DFT results

When interstitial Ta in Si2CN4 (space group Aea2) is calculated with HSE06, the nearest-neighbor Ta-N distance (charge state +4) is 2.09 Å, the nearest-neighbor Ta-N distance (charge state +3) is 1.96 Å, the nearest-neighbor Ta-N distance (charge state +2) is 2.03 Å, the nearest-neighbor Ta-N distance (charge state +1) is 2.04 Å, the nearest-neighbor Ta-N distance (charge state 0) is 2.07 Å and the nearest-neighbor Ta-C distance (charge state -1) is 2.10 Å.